First-principles data

With r2SCAN, we obtain for elpasolite Rb₂NaYF₆ a shear modulus μ of 23 GPa and a modulus of elasticity in tension of 58 GPa.
With r²SCAN+rVV10, we obtain for La2ThGeSe3 (space group Cc) a shear modulus μ of 42 GPa and a modulus of elasticity in tension of 105 GPa.